Calculated properties

Q: What does PBE give for Os2ReS4Cl3 (Cm)?
A: The ρ is 4.11 g/cm^3, the E$_{hull}$ (compound itself excluded from the hull) is 6 meV atom⁻¹ and the atomisation energy per atom is 4.66 eV atom⁻¹.

Q: What does r²SCAN give for Rh6IrB3 (Cmc21)?
A: The calculated band gap is 0.00 eV.

Task: estimate the r²SCAN result for CoFeMnPt (F-43m).
Answer: ρ 11.29 g/cm^3, E$_{hull}$ (compound itself excluded from the hull) 157 meV atom⁻¹, atomisation energy per atom 4.91 eV atom⁻¹ and density of states at the Fermi energy 0.47 per eV per atom

Task: estimate the PET-OMAD, quasi-harmonic to first order (on a structure that the potential relaxed and DFT didn't) result for TaBO4 (I41/amd).
Answer: MLIP-predicted CLTE at room temperature, averaged over the three axes 3.2 10⁻⁶/K, average coefficient of linear thermal expansion between 300 and 1000 K from a machine-learned interatomic potential 4.8 10⁻⁶/K, mean Grüneisen constant at room temperature using a machine-learned force field 0.90, a-axis CTE at room temperature (MLIP) 3.3 10⁻⁶/K, linear thermal expansivity parallel to b at room temperature (machine-learned force field) 3.3 10⁻⁶/K and MLIP-predicted c-axis CTE at room temperature 2.8 10⁻⁶/K

Task: estimate the r2SCAN+U result for Ag$_{2}$Cl$_{4}$Fe (I-42m).
Answer: ρ 3.48 g/cm^3 and E$_{hull}$ (compound itself excluded from the hull) 62 meV atom⁻¹

Q: What does r2SCAN+D4 give for O$_{6}$Sb$_{2}$W (Fmm2)?
A: The ρ is 6.94 g/cm^3 and the E$_{hull}$ (compound itself excluded from the hull) is 16 meV atom⁻¹.
In experiments on O6Sb2W (tungstibite, P21212), the density is 6.9 g/cm³ (single crystal).

Q: What does r²SCAN give for ordered Ba$_{0.5}$Sr$_{0.5}$ZrN$_{2}$ (R-3m)?
A: The atomic volume is 15.2 Å^3/atom.

Q: What does r2SCAN+U give for FeMnO$_{3}$ (Cc)?
A: The maximum atomic magnetic moment μ$_{max}$ is 3.87 μ_B, the volume magnetization μ$_{0M}$ is 0.00 T and the energy of the lowest non-ferromagnetic order relative to the ferromagnetic state is -132.6 meV per magnetic atom.